| Crystal | Symmetry | Case | Theory | Remark | ²⁹Si Fermi contact term [MHz] | ²⁹Si dipolar hyperfine coupling T (A∥ = a_iso + 2T) [MHz] |
|---|---|---|---|---|---|---|
| diamond cubic Si | Fd-3m | interstitial C next to interstitial H, charge 0, spin 1/2, about C1 symmetry, nucleus: Si with 4 Si at 2.33 to 2.36 Å, 3.69 Å from the atom with the most spin | r2SCAN on HSE06 geometries | the isotropic part lacks core polarization | -26.1 | -3.15 |
| 4H-silicon carbide | - | vacant Si site complexed with C-site O, 4H polytype, charge 0, spin 1, on the hexagonal site of C and the quasi-cubic site of Si, about Cs symmetry, nucleus: Si with 4 C at 1.84 to 1.90 Å, 1.84 Å from the atom with the most spin, mean of 2 alike | DD-PBE0 on HSE06 geometries | the isotropic part lacks core polarization | 10.7 | -0.76 |
| β-silicon nitride | P6₃/m | Si interstitial, charge -1, spin 1/2, about Cs symmetry, nucleus: Si with 4 N at 1.83 to 1.84 Å and 1 Si at 2.28 Å, 2.28 Å from the atom with the most spin | PBEsol on HSE06 geometries | the isotropic part lacks core polarization | 21.0 | 0.51 |